Compound; Space group; experiment; Theory; Remark; Formation energy [eV per atom]
tantalum niobium molybdenum carbide TaNbMo2C2; P3m1, #156; -; LDA+SOC; doubtful: it includes the strain energy of another functional's geometry; -0.38
corundum-type Mn2O3; R-3c, #167; Mn2O3 (bixbyite, Ia-3): formation enthalpy -959 kJ/mol (298 K); BLYP; doubtful: it includes the strain energy of another functional's geometry; -1.73
SrLaZn2Ga2 intermetallic; P-3m1, #164; -; SevenNet-l3i5 (machine-learned potential); -; -0.49
Ga2B2P3Sb; R3m; -; PET-OMAD-S (machine-learned potential); -; -0.10
BaMg2AgGa intermetallic; I4mm, #107; -; PET-MAD-S 1.6 (machine-learned potential); -; -0.31
W2Mo2SSe7; P3m1, #156; -; LDA; doubtful: it includes the strain energy of another functional's geometry; -0.66
zinc vanadium aluminum oxide ZnVAlO4; Imma, #74; -; r2SCAN; -; -2.62
LuH2I; R-3m, #166; -; HSE06+D3(BJ); -; -1.14
zinc gallium aluminum sulfide Zn3GaAlS6; R3m, #160; -; PET-OMAD-S+D3(BJ) (machine-learned potential); -; -0.87
MgGaAlS3Te; P1, #1; -; PET-OMAD-S+D3(BJ) (machine-learned potential); -; -0.94
LaTaN2Se; P4mm; -; PET-OMat-S (machine-learned potential); -; -1.43
NbRu2Pt; P4/mmm; -; rev-vdW-DF2; doubtful: it includes the strain energy of another functional's geometry; -0.40
Ca2BN2Br; R-3m; -; PET-OMAD-S (machine-learned potential); -; -1.52
ZnSnAsSb; I212121; -; PET-OMAD-S (machine-learned potential); -; -0.07
Ta2GeC; P63/mmc, #194; -; WC; -; -0.58
InAl2GaAsSb3; Pm, #6; -; PET-MAD-S 1.6 (machine-learned potential); -; -0.29
CaYPd4Zn2 intermetallic; P-6m2, #187; -; PBEsol; -; -0.69
La2AuCuGe2; P-6m2; -; PET-OMat-S (machine-learned potential); -; -0.77
yttrium indium nitride Y3InN; Pm-3m, #221; -; HSE06; -; -1.14
CdLaSn intermetallic; P63/mmc, #194; -; OFR2; -; -0.64
Mg2Pd; I4/mmm; -; r2SCAN+SOC; -; -0.51
GeSi8C; R3m, #160; -; vdW-DF3-opt2; -; 0.19
Mg2Cd2S3Se; R3m, #160; -; PBEsol; -; -0.99
cesium strontium cadmium chloride Cs2SrCdCl6; Fm-3m, #225; -; MACE-MPA-0 (machine-learned potential); -; -2.01
W2Al2S5O3; P1, #1; -; r2SCAN; -; -1.32
Mg3GeN; Pm-3m, #221; -; PBEsol; -; -0.50
CdRhNiIn intermetallic; F-43m, #216; -; RPA@r2SCAN; -; -0.24
LuTi2Al2Ga2 intermetallic; Imm2, #44; -; PET-OMAD-S (machine-learned potential); -; -0.48
Cd3Sb2S4Te2; R-3m, #166; -; HSE06; doubtful: it includes the strain energy of another functional's geometry; -0.41
Li2ZnSiS4; I-42m, #121; -; PET-OMAD-S (machine-learned potential); -; -1.03
B4AsSb3; R3m, #160; -; TPSS; doubtful: it includes the strain energy of another functional's geometry; 0.34
Mg4ZnCdO6; C2/m; -; r2SCAN; -; -2.40